We ran HSE06 on a pair made of a Ga-for-Zr substitution and the O vacancy (Ga_{Zr}–V_{O}) in monoclinic ZrO₂ in #14 (ground-state configuration in each charge state) (remark: not checked against measurements) and found that its change in formation energy at a hydrostatic volume change of -1.5% (charge +1, Fermi level at the valence band top) is -73 meV, its change in formation energy at a hydrostatic volume change of +1.5% (charge +1, Fermi level at the valence band top) is 55 meV, its change in formation energy at -2% biaxial strain in the (001) plane (charge +1, Fermi level at the valence band top) is -372 meV, its change in formation energy at +2% biaxial strain in the (001) plane (charge +1, Fermi level at the valence band top) is 142 meV, its change in formation energy at -1% strain under uniaxial stress along [100] (charge +1, Fermi level at the valence band top) is -43 meV and its change in formation energy at +1% strain under uniaxial stress along [100] (charge +1, Fermi level at the valence band top) is 42 meV. We ran HSE06 on Ag on Zn's site next to interstitial Zn in wurtzite ZnO in P63mc (in its lowest form at each charge) (remark: not checked against measurements) and found that its change in formation energy at a hydrostatic volume change of -1.5% (charge +1, Fermi level at the valence band top) is 262 meV, its change in formation energy at a hydrostatic volume change of +1.5% (charge +1, Fermi level at the valence band top) is -254 meV, its change in formation energy at -2% biaxial strain in the (001) plane (charge +1, Fermi level at the valence band top) is 291 meV, its change in formation energy at +2% biaxial strain in the (001) plane (charge +1, Fermi level at the valence band top) is -339 meV, its change in formation energy at -1% strain under uniaxial stress along [100] in the most favourable orientation (charge +1, Fermi level at the valence band top) is 55 meV and its change in formation energy at +1% strain under uniaxial stress along [100] in the most favourable orientation (charge +1, Fermi level at the valence band top) is -32 meV. We ran HSE06 on Al on Hf's site next to S on O's site in monoclinic HfO2 in P21/c (in its lowest form at each charge) (remark: not checked against measurements) and found that its change in formation energy at a hydrostatic volume change of -1.5% (charge -1, Fermi level at the valence band top) is 210 meV, its change in formation energy at a hydrostatic volume change of +1.5% (charge -1, Fermi level at the valence band top) is -197 meV, its change in formation energy at -2% biaxial strain in the (001) plane (charge -1, Fermi level at the valence band top) is 88 meV, its change in formation energy at +2% biaxial strain in the (001) plane (charge -1, Fermi level at the valence band top) is -187 meV, its change in formation energy at -1% strain under uniaxial stress along [100] (charge -1, Fermi level at the valence band top) is 71 meV and its change in formation energy at +1% strain under uniaxial stress along [100] (charge -1, Fermi level at the valence band top) is -71 meV. When a pair made of an O-for-C substitution and the Si vacancy (O_{C}–V_{Si}) in zinc-blende SiC (ground-state configuration in each charge state) is calculated with HSE06 (remark: not checked against measurements), the change in formation energy at a hydrostatic volume change of -1.5% (charge -1, Fermi level at the valence band top) is -20 meV, the change in formation energy at a hydrostatic volume change of +1.5% (charge -1, Fermi level at the valence band top) is 5 meV and the change in formation energy at -1% strain under uniaxial stress along [110] in the most favourable orientation (charge -1, Fermi level at the valence band top) is -129 meV.